First-principles data

## LiCa2P in P63/mmc, no. 194
r2SCAN+rVV10 results
magnetic moment: 0.00 μ_B/atom

## Ba2TaMoO6 in Fm-3m, no. 225
DFT-HSE06 results
magnetic moment: 0.00 μ_B/atom

## manganese trihydroxide (Mn(OH)3) in Cc, no. 9
r2SCAN+U+rVV10 results
magnetic moment: 0.57 μ_B/atom

## copper(I) perrhenate (CuReO4) in I-42m, no. 121
DFT-r2SCAN results
magnetic moment: 0.00 μ_B/atom

## Fe2ZrBr10 in C2/m, no. 12
r2SCAN+rVV10 results
magnetic moment: 0.00 μ_B/atom

## Cu2Mg2S3 in R-3m, no. 166
DFT-r2SCAN results
magnetic moment: 0.00 μ_B/atom

## LuScFe4 in F-43m
DFT-r2SCAN results
magnetic moment: 1.18 μ_B/atom

## LaFeRuSi2 in I-4m2
DFT-r2SCAN results
magnetic moment: 0.06 μ_B/atom

## TlSrI3 in R3c, no. 161
DFT-PBE results
magnetic moment: 0.00 μ_B/atom

## KCo4O5 in C2/m, no. 12
r2SCAN+U results
magnetic moment: 0.10 μ_B/atom

## cobalt metagermanate (CoGeO3) in R-3, no. 148
r2SCAN+U results
magnetic moment: 0.00 μ_B/atom

## Al3CrO6 in R-3
r2SCAN+U results
magnetic moment: 0.00 μ_B/atom

## LiMn2Ti3O8 in C2/m, no. 12
DFT-r2SCAN results
magnetic moment: 0.00 μ_B/atom

## Ba2CdAs2 in Cmc21, no. 36
DFT-r2SCAN results
magnetic moment: 0.00 μ_B/atom

## K3OsO5 in P3121, no. 152
DFT-r2SCAN results
remark: the magnetic order is undecided
magnetic moment: 0.11 μ_B/atom

## Cu2SnCl6 in R-3
DFT-HSE06 results
magnetic moment: 0.00 μ_B/atom